formula  space group  functional  V/N [Å³/atom]
In7P6As  R3m, #160  PBEsol  26